{"compound": "heavily doped InGaZnO₄ (R3m) in which 1.4×10²¹ tantalum atoms per cm³ replace 11.1% of the gallium atoms", "system": "crystalline, separate Ga and Zn layers, periodic dopants (q = 0), undoped r2SCAN cell, w/o SOC", "method": "HSE06 on r2SCAN geometries", "remark": "not checked against measurements", "average energy above the valence band maximum of the Ta d level in the conduction band [eV]": 5.57, "bottom of the Ta d level in the conduction band, measured from the valence band maximum [eV]": 5.25, "top of the Ta d states in the conduction band, measured from the valence band maximum [eV]": 5.97, "occupancy of the Ta d level in the conduction band [%]": 0.0, "Ta contribution to the Ta d-derived level in the conduction band [%]": 60}